1. B2BaGa2O7 [#63]: r²SCAN mean Bader charge (Ba) 1.67 e, mean Bader charge (Ga) 1.97 e, mean Bader charge (B) 2.42 e, mean Bader charge (O) -1.49 e
2. Se2Si [#14]: HSE06 computed band gap 3.11 eV [measured: Se2Si (phase not stated): band gap 2.4 eV]